Calculated properties

Calculations on the reaction O-H* + HfCpCl3 → O-HfCl3* + CpH (HfCpCl3 = trichloro(cyclopentadienyl)hafnium) at a full inhibitor layer of acetylacetone (enol) (bound by Hacac + OH* → C5H7O2* + H2O; 3.3 per nm²), less one molecule per cell, on a-HfO2 (6.7 OH/nm²) (in-plane cell area 1.19 nm², pressure of the gas 10 Pa) with transition-state theory on HSE06-D3(BJ)//r2SCAN+rVV10 (remark: not checked against measurements; one patch of a glass that a learned potential made; with estimated vibrations) yield a common logarithm of the forward reaction rate coefficient (per second, from the adsorbed state) at 250 °C of -1.3.